DFT results

- Mg6FeCoC8 in No. 2: PET-OMat-S (machine-learned potential) bulk modulus K 74 GPa
- Mo2WNi3AlGe2 in Pm: SevenNet-0 (machine-learned potential) (remark: doubtful: it relaxed to a cell whose proportions differ from the given one's by over 8%) bulk modulus K 198 GPa